crystal  space group  system  theory  remark  result
enargite-type copper selenophosphate  -  substitutional Sn impurity at the Se site (site 2 of 3), 1 out of 16  PBEsol  -  energy of substitution 1.28 eV
C4 Cr1 Nb2 Zr1  R3m, #160  (11-20) facet, 6.3 Å thick  r2SCAN  doubtful  surface formation energy 3.08 J/m2